Computed values

We ran r²SCAN on ZrGa<sub>2</sub>NiN<sub>4</sub> (space group #156) and found that its formation energy is -0.78 eV per atom.
When Hg<sub>3</sub>AgLi<sub>5</sub>Sb<sub>4</sub> (space group #215) is calculated with r2SCAN+rVV10, the formation energy is -0.33 eV per atom.